PBEsol on HSE06 geometries run on diamond cubic Si (Fd-3m, #227), sulfur–platinum complex (SSi–PtSi), charge 0, spin 1, about C3v symmetry, nucleus: Si with 4 Si at 2.35 to 2.36 Å, 6.05 Å from the atom with the most spin, mean of 3 alike (remark: the ground state is unsure; a mean over unlike nuclei or directions; not a gapped ground state in this method; sensitive to the k-mesh; rough, as it's sensitive to the k-mesh; the isotropic part lacks core polarization) finished: isotropic ²⁹Si hyperfine coupling a = -4.21 MHz, axial ²⁹Si hyperfine coupling b (A∥ = a + 2b) = -0.58 MHz
PBEsol on HSE06 geometries run on 4H-SiC (P63mc), Ca on Si's site, 4H polytype, charge +1, spin 3/2, on the quasi-cubic site of Si, about Cs symmetry, nucleus: Si with 4 C at 1.86 to 1.89 Å, 1.86 Å from the atom with the most spin, mean of 6 alike (remark: a state with opposed spins is lower; the ground state is unsure; the isotropic part lacks core polarization) finished: isotropic ²⁹Si hyperfine coupling a = 5.96 MHz, axial ²⁹Si hyperfine coupling b (A∥ = a + 2b) = 0.13 MHz
r²SCAN on HSE06 geometries run on β-Si₃N₄, aluminum–aluminum complex (AlSi–AlSi), charge -1, spin 1/2, about Cs symmetry, nucleus: Si with 4 N at 1.74 Å, 3.33 Å from the atom with the most spin, mean of 2 alike (remark: the isotropic part lacks core polarization) finished: isotropic ²⁹Si hyperfine coupling a = 3.69 MHz, axial ²⁹Si hyperfine coupling b (A∥ = a + 2b) = -0.57 MHz